| compound | space group | method | result |
|---|---|---|---|
| CoIrRh6 | P4/mmm | r2SCAN | energy of formation 0.00 eV/atom |
| Cl6LiPa | C2/m | r2SCAN+rVV10 shifted to the HSE06 gap | refractive index at 589 nm (along b) 1.86; refractive index at 589 nm (at 50° from c) 1.91; refractive index at 589 nm (at 32° from a) 1.91 |
| F11Hf2Sn | Ibam | r2SCAN shifted to the HSE06 gap | theoretical onset above band gap 0.05 eV; onset of direct absorption at 10 per μm 1.63 eV; direct absorption at 589 nm 0.00 per μm; efficiency of an ideal solar cell 0.5 μm thick by direct absorption 11.3 % |
| Ag2InSe4Sn | Pmn2_1 | r2SCAN+rVV10 | energy of formation -0.34 eV/atom |